{"formula": "ScY3La3Se8", "sg": "R-3m", "xc": "HSE06", "mean density of states in a window of roughly ±0.4 eV centred on EF [states/eV per atom]": 0.406}
{"formula": "NbTa3Zr2N2", "sg": "P4mm", "xc": "HSE06", "mean density of states in a window of roughly ±0.4 eV centred on EF [states/eV per atom]": 0.465, "alloy formation enthalpy from the P4/nmm parent compounds ZrNb2N and ZrTa2N [meV atom⁻¹]": -2.207}
{"formula": "Ni3Pt", "sg": "R-3m", "case": "(10-10) face, 6.0 Å film", "xc": "HISS", "computed energy gap [eV]": 0.00}
{"formula": "Ni3Mn", "sg": "I4/mmm", "lab value": "Ni3Mn (Pm-3m): ordered moment = 3.15 μB (for Mn, atomically ordered alloy, approximate value)", "xc": "PBEsol+SOC", "remark": "not the ground state", "mean density of states in a window of roughly ±0.2 eV centred on EF [states/eV per atom]": 1.791, "maximum atom-resolved spin moment [Bohr magnetons]": 2.722, "maximum absolute site-resolved orbital moment m_orb [Bohr magnetons]": 0.024}
{"formula": "Mo5NbTaP7", "sg": "P3m1", "xc": "r2SCAN+D3(BJ)-ATM+SOC", "mean density of states in a window of roughly ±0.4 eV centred on EF [states/eV per atom]": 0.414}
{"formula": "Zr2O", "sg": "P312", "xc": "PBEsol", "mean density of states in a window of roughly ±0.4 eV centred on EF [states/eV per atom]": 0.459}
{"formula": "CsHO", "sg": "Pnma", "case": "(100) surface, 11.0 Å film", "xc": "HSE06", "surface energy [J/m²]": 0.18}
{"formula": "tetragonal strontium titanium trioxide", "sg": "I4/mcm", "case": "Co_{Ti} center, 1 in 8", "xc": "LDA+U", "remark": "doubtful: the moment doesn't fit the electron count, so bands are partly filled on this k-mesh", "net spin magnetisation per cell [Bohr magnetons]": 4.892, "maximum atom-resolved spin moment [Bohr magnetons]": 3.117}